## a-SiO2 with 4.1 surface OH sites per nm², band of the bend of OH bonded to Si (mixed with the Si-O stretch of OH bonded to Si; the 2nd highest in wavenumber of 3 such; one mode per cell) at the reacting site before the step O-H* + (O)2Hf(NEtMe)2* → (O)3Hf(NEtMe)* + HNEtMe (earlier: Hf(NEtMe)4 binds at O-H and loses NEtMe as HNEtMe, then the grafted group loses NEtMe as HNEtMe to another O-H), 1.5 nm² cell
rev-vdW-DF2 results
remark: not checked against measurements; one small patch, and a learned potential made the glass
surface-normal component of the infrared intensity per cell: 4.3 km/mol